AsRhSr (space group P213), (001) face, film thickness 13.0 Å / HISS (remark: doubtful: it includes the strain energy of another functional's geometry) / surface energy per unit area 1.07 J/m2
Cu2InIrSc4 (space group R-3m), (11-20) face, film thickness 9.3 Å / DFT-PBEsol / calculated bandgap 0.00 eV
GeHf3O8 (space group I-42m), lutetium on the hafnium site (LuHf) (8-fold site), 1-in-12 replacement / MACE-MPA-0 (machine-learned potential) / substitution energy E_sub 1.32 eV
HfN4TaZr2 (space group P3m1), neutral nitrogen vacancy (VN) (next to 3 Hf and 3 Zr), 32-atom cell, μ_i = μ_i(pure element) / hybrid DFT (HSE06) (remark: doubtful: it includes the strain energy of another functional's geometry) / defect formation energy 3.36 eV
BaIn4O8Pb (space group P2/m) / DFT-PBEsol / V/N 16.4 Å^3/atom
Ba2CuGe3 (space group Fmmm), neutral barium vacancy (VBa) (next to 4 Cu and 8 Ge), 24-atom cell, μ_i = μ_i(pure element) / DFT-PBEsol / defect formation energy 3.23 eV
Rh2AgAu3Zn6 (space group I4mm) / DFT-PBEsol / enthalpy of formation -0.28 eV/atom
AtCoO6Sr (space group P312), (11-20) face, film thickness 5.2 Å / HISS+SOC / electron affinity 4.70 eV